Simulation summary

- CaPdSn3 (I4mm), no spin: DFT (r2SCAN) shear elastic modulus 14.1 GPa, Young's modulus E 39.3 GPa
- NaAgGa2O4 (P-3m1): DFT (r2SCAN) shear elastic modulus 54 GPa, Young's modulus E 144 GPa
- Ag2CdSiO4 (#82): DFT (r2SCAN) shear elastic modulus 17 GPa, Young's modulus E 49 GPa
- Y3Sc2Sb3 (#193): DFT (r2SCAN) shear elastic modulus 44 GPa, Young's modulus E 110 GPa